Computed values

Mn1 Ru4 Sc3 in P4/mmm, tetragonal; r²SCAN; per-atom electron population of the occupied Sc(3d) states 1.8; occupied Sc 3d band centre relative to E$_F$ -1.95 eV; per-atom electron population of the occupied Mn(3d) states 5.5; occupied Mn 3d band centre relative to E$_F$ -2.89 eV; per-atom electron population of the occupied Ru(4d) states 7.5; occupied Ru 4d band centre relative to E$_F$ -1.98 eV
Sr2Zn4Ge3Bi in P-4m2; r²SCAN; V/N 22 Å³/atom